First-principles data

At the optB88-vdW//rev-vdW-DF2 level, surface decomposition of AlFI* to AlF* + I* on the Al termination of Al3Ta(110) (remark: the same calculation in rev-vdW-DF2 missed its lab check; the saddle has no imaginary mode on a rigid slab) shows an activation barrier from the adsorbed reactant of 0.62 eV. According to rev-vdW-DF2, the reaction CH3CH2CH2* → CH3CHCH2* + H* on Ru(0001) (remark: this method missed its lab check) has an activation barrier from the adsorbed reactant of 0.12 eV. At the optB88-vdW//rev-vdW-DF2 level, the reaction NH2* → NH* + H* on W(110) (remark: the same calculation in rev-vdW-DF2 missed its lab check) shows an activation barrier from the adsorbed reactant of 0.66 eV. At the rev-vdW-DF2 level, the reaction Rh(C2H4)2(Cp)* → Rh(cyclo[CCHCHCHCH])(C2H4)2* + H* on Rh(111) precovered with 1.3 (Cp) per nm² (1.57 nm² cell) (remark: this method missed its lab check on clean surfaces' barriers) shows an activation barrier from the adsorbed reactant of 0.49 eV and an energy of the transition state less that on the clean surface, both relative to the gas of 0.22 eV. According to RPBE//rev-vdW-DF2, the reaction CHC* → CH* + C* on Ni/Si-terminated NiSi(111) (remark: the saddle has no imaginary mode on a rigid slab; the surface itself rearranges; the barrier may be too low, as DFT didn't follow the whole path) has an activation barrier from the adsorbed reactant of 1.57 eV. At the rev-vdW-DF2 level, the reaction cyclo[C(CCH)CCHCHCHCH]* → cyclo[C(C)CCHCHCHCH]* + CH* on Mo(110) precovered with 10.7 O per nm² (supercell area of 1.12 nm²) (remark: this method missed its lab check on clean surfaces' barriers; the layer rearranges into a higher form than its reference, and a lower one may exist; the layer has a lower arrangement that the search missed; the barrier may be too high, as the path starts above the reactants' lowest state) shows an activation barrier from the adsorbed reactant of 1.40 eV. According to RPBE//rev-vdW-DF2, SiI2CH3(ads) → CH3(ads) + SiI2(ads) on TiSi(210) (Si termination, cell axes b < c < a) (remark: further bonds break past the saddle) has an activation barrier from the adsorbed reactant of 2.07 eV. According to r2SCAN+rVV10//rev-vdW-DF2, the reaction SiCl2N(C(CH3)(NCH(CH3)2))(CH(CH3)2)* → iPr-amd* + SiCl2* on Co/Si-terminated CoSi(100) (iPr-amd: N,N'-diisopropylacetamidinate) (remark: the same calculation in rev-vdW-DF2 missed its lab check; the slab's lower magnetic state isn't used) has an activation barrier from the adsorbed reactant of 0.28 eV. According to RPBE//rev-vdW-DF2, the reaction Mo(NH)Cl3* → MoNCl3* + H* on Mo/N-terminated β-Mo2N(001) (remark: the program warned about an electronic state) has an activation barrier from the adsorbed reactant of 1.06 eV. At the optB88-vdW//rev-vdW-DF2 level, cyclo[C(CHCH3)CHCHCHCH]* → cyclo[C(CHCH2)CHCHCHCH]* + H* on Ni-terminated δ-Ni2Si(100) (axes b < a < c) (remark: the same calculation in rev-vdW-DF2 missed its lab check) shows an activation barrier from the adsorbed reactant of 0.78 eV and an energy of the transition state relative to the gas-phase reactant of -1.78 eV. According to r2SCAN+rVV10//rev-vdW-DF2, Ir(c-C(CHCH3)CHCHCHCH)* → Ir* + c-C(CHCH3)CHCHCHCH* on Ir(211) (remark: the same calculation in rev-vdW-DF2 missed its lab check; the saddle has no imaginary mode on a rigid slab) has an activation barrier from the adsorbed reactant of 1.04 eV. According to RPBE//rev-vdW-DF2, the reaction Cu(hfac)2* → Cu(CF3C(O)CC(CF3)O)(hfac)* + H* on Al-terminated θ-CuAl2(001) precovered with 0.5 hfac per nm² (1.83 nm² cell, hfac: hexafluoroacetylacetonate) (remark: an adsorbed state may be short-lived; it may split as it lands; the surface itself rearranges) has an activation barrier from the adsorbed reactant of 2.47 eV.